Computed values

- boron monoselenide, 2D sheet: r2SCAN electron affinity 2.89 eV
- lithium barium ruthenium oxide LiBa2RuO6 (space group R-3m), Mg_Li defect, on 1 of 4 sublattice sites: r2SCAN density of states within about 0.4 eV of the Fermi level 0.371 states/eV per atom, spin polarisation near the Fermi level 82.21 %, net spin moment of the cell 5 μB, largest spin moment on one atom 0.943 μB
- barium aluminum niobate (space group Fm-3m), Sn_Nb defect, on 1 of 4 sublattice sites: PBEsol (remark: doubtful) net spin moment of the cell 0.300 μB, largest spin moment on one atom 0.027 μB
- Na2BiSbTe4 (space group P2/m): DD-RSH-CAM calculated widest gap near the Fermi level 1.290 eV, calculated gap between filled and empty levels 1.290 eV
- Cr-Pt-Ni compound CrPtNi3 (space group C2/m), (100) facet, 19.0 Å thick film: r²SCAN+rVV10 density of states within about 0.2 eV of the Fermi level 1.397 states/eV per atom
- Ag-Cu-Al compound Ag3Cu2Al3 (space group R3m), (11-20) facet, 7.1 Å thick film: LDA calculated band gap 0.00 eV
- ordered Si0.5Sn0.5 (space group P4322), (001) facet, hydrogen-terminated film, 4.5 Å thick: PBEsol calculated band gap 2.35 eV
- lanthanum palladium germanide LaPd4Ge2 (space group P42/mnm), (001) facet, 7.9 Å thick film: r2SCAN work function 3.93 eV